| Crystal | Space group | System | Method | Remark | Result |
|---|---|---|---|---|---|
| reaction Ni(acac)* → Ni(CH3C(O)CC(CH3)O)* + H* on Al/Ni-terminated NiAl(110) | - | acac: acetylacetonate | rev-vdW-DF2 | this method missed its lab check; the barrier may be too low, as DFT didn't follow the whole path | activation energy from the adsorbed reactant 1.05 eV |
| V_O in amorphous Ga-Zn-O (Ga:Zn = 1:2 at. ratio) | - | structure 7, 156 atoms per cell, EF = EC, μ = ½E(O2) | r2SCAN | a learned potential made the glass; not checked against measurements; corrected for the glass's own relaxation | E_form,min + E_mig (long-range), charge +2 4.07 eV |
| the aqueous oxidation of the Ge-Si bond of GeH-Si at a corner of a ten-atom cage cut from silicon and capped with H, as on a (111) face, with Si elsewhere (a cluster model of SiGe) by H2O2 | - | 3 further explicit waters, etchant at 1 mol/L, multistep oxidation | ωB97M-V/C-PCM//B3LYP-D4 | this method missed its lab check; the change with temperature is unreliable; ωB97M-V's barriers for Ge and SiGe are far above those from measured etch rates | log10 of the reaction rate per bond in 1/s from the Eyring equation at 80 °C with 1 M etchant -9.1 |
| orthorhombic HfO2 (Pbcn, nonpolar) with cation substitution levels of 12.5% Al and 6.25% Ge and a compensating O-site vacancy fraction of 3.12% | - | fully relaxed, single Hf26Al4Ge2O62 SQS | HSE06 on r2SCAN+rVV10 geometries | not checked against measurements; the polar phase is strongly distorted | total energy difference with respect to the polar Pca2_1 polymorph -42.9 meV per formula unit |
| a-SiOₓ (x = 1.75, Si40O70 model) | - | reaction Si-O + NH3 → Si-NH2 + H-O of one molecule with one Si-O bond, one typical site, bond length 1.63 Å, attacked Si bound to 3 O and 1 Si, leaving O bound to 2 Si with a bond angle of 147° | PBE0-D3(BJ) on r2SCAN+rVV10 geometries | the glass is a bond-switching model | theoretical E_LUMO − E_HOMO at Γ for the starting cell without the molecule 6.37 eV; theoretical supercell band gap at Γ with the unreacted molecule nearby 6.32 eV |
| clean Ru(0001) vs. methylated amorphous SiO2 as a proxy for SiOCH, with Si-CH3 and OH densities of 2.8 and 1.4 nm⁻² | - | initial uptake of bis(ethylcyclopentadienyl)ruthenium after the inhibitor 3-hexyne (100 Pa; a full layer wherever it stays), precursor partial pressure 10 Pa | transition-state theory on r2SCAN+rVV10 (no better than guessing on published processes) | this method missed its lab check on sticking probabilities; first steps on ideal surfaces, not a film's selectivity; one patch of a glass that a learned potential made; the limits are for a further step that takes 1 s or no time; the slab may have a lower form; this approach missed its lab check on selectivity; uptake on Ru(0001) is rough; uptake on SiOCH may be too high | lower bound on the orders of magnitude by which uptake is faster on Ru(0001) than on SiOCH at 150 °C 2.2; upper bound on log10 of the uptake-rate ratio, Ru(0001) to SiOCH, at 150 °C 6.1 |
| SiMe3(OMe) adsorbed on α-quartz SiO2(0001) with 9.7 geminal silanols per nm² | - | 0.70 intact molecules per nm² | r2SCAN+rVV10 | - | smallest H-acceptor separation among surface-donated O-H···O hydrogen bonds 1.60 Å; largest change in Si–O bond distance upon adsorption 0.024 Å; largest change in C–O bond distance upon adsorption 0.012 Å; largest change in Si–C bond distance upon adsorption -0.011 Å |
| MoSi2 | I4/mmm, no. 139 | substitutional V on the Mo site at a stacking fault on the (110) plane, 1/4[1-11] translation across the fault plane | RPBE on r2SCAN geometries | not checked against measurements | ΔE_seg (site adjacent to the fault plane, nearest position, negative = segregation favored) -0.111 eV |
| a-InZnO (In:Zn = 1:3) | - | Zn atom (bonded to 4 O; 2.91 Å from the defect) at interstitial H (charge -1; as a hydroxyl; nearest metals Zn at 2.3 Å, Zn at 2.4 Å, Zn at 2.5 Å, Zn at 2.7 Å and Zn at 2.9 Å) | HSE06 on r2SCAN geometries | such values missed their lab check; a learned potential made the glass; it may ionize in a larger cell; metals trap two of the electrons, and in HSE06 such forms are almost never as stable as charge +1; includes a lasting rearrangement of the glass | C_Q(⁶⁷Zn) 27.5 MHz |
| bare W(110) | - | reaction C2H3O2* + H2 → AcOH + H* at a full inhibitor layer of acetic acid (bound by AcOH → C2H3O2* + ½ H2; 7.4 per nm²), 1.48 nm² cell | RPBE//r2SCAN+rVV10 | r2SCAN+rVV10 missed its lab check on layers' densities and losses | activation energy from the adsorbed state 2.15 eV; ETS relative to the separated reactants 2.17 eV; largest step barrier relative to a minimum on the path 1.45 eV; energy change of reaction from isolated reactants to adsorbed products 1.12 eV; net reaction energy with reactants and products at infinite separation -0.09 eV; desorption energy E_des of the gas-phase product -1.21 eV |
| diamond cubic Si | - | aluminum-gold pair (Al_Si–Au_Si), charge -1, spin 1/2, about Cs symmetry, nucleus: Al with 3 Si at 2.43 to 2.44 Å and 1 Au at 2.53 Å, part of the defect, 3.77 Å from the atom with the most spin | DD-PBE0 on HSE06 geometries | - | ²⁷Al quadrupolar coupling constant 15.3 MHz; N↑ − N↓ in the atom's Voronoi cell 0.014 electrons |
| isolated neutral Ti–Nb atom pair | - | lowest-energy state found, with respect to the isolated atoms | scalar-relativistic PBE0 | not checked against measurements | interaction energy at a separation of 2 Å -2.102 eV |
| MoCp(NO) adsorbed on Mo(321) | - | - | rev-vdW-DF2 | this method missed its lab check; some starts fell apart, so it may be short-lived | ΔE_form, energy zero set by solid Mo and CH4, NH3, H2O and H2 gases 4.21 eV |
| N on O's site in a stack of amorphous ZrO2 between TiN(001) electrodes with 5.2 more O per nm² | - | 2.0 Å from the electrode's outer plane at interface 1, at a site bonded to 1 Ti + 2 Zr, 8.6×10¹³ per cm² | PBEsol | one site in one model; not checked against measurements | E^f at EF of the metal electrode, vs. N2 and O2 molecules 3.57 eV |
| C2H5NO2 binding to [TiO(H2O)5]²⁺ in water (giving [TiO(C2H5NO2)(H2O)4]²⁺ + H2O) | - | ligand, in any protonation state: glycinate | r2SCAN-D4/SMD//B3LYP-D4 with 12 explicit outer waters | not checked against measurements, and ωB97M-V/SMD's mean absolute error on binding constants is 1.8 log units | log K at 25 °C 2.7 |
| gaseous Ir(EtCp)(CO)2 | - | name: dicarbonyl(ethylcyclopentadienyl)iridium | ωB97M-V//ωB97X-D3(BJ) | - | C 2p contribution to the orbital occupied by the extra electron at the optimized anion geometry 44 %; Ir 5d contribution to the orbital occupied by the extra electron at the optimized anion geometry 25 %; O 2p contribution to the orbital occupied by the extra electron at the optimized anion geometry 12 %; C 2s contribution to the orbital occupied by the extra electron at the optimized anion geometry 11 %; added-electron orbital character not attributable to occupied free-atom shells (geometry-optimized anion) 8 %; √⟨r²⟩ of the excess-electron orbital at the anion's equilibrium structure 2.3 Å |